Computed values

formula  space group  system  method  mean atomic volume [A^3/atom]
LaNaO6Ti2  #123  -  GGA-PBEsol  11.5
AlInN5Sc3  #160  at 2 GPa  GGA-PBEsol  10.8